DFT results

Calculations on Mg2RuInGa2 [C2/m] with SevenNet-0 (machine-learned potential) (remark: doubtful: the cell and its end members may not have kept one structure) yield an energy of mixing from Mg2RuGa3 and Mg2RuIn3 in the R-3m structure of 17.36 meV/atom.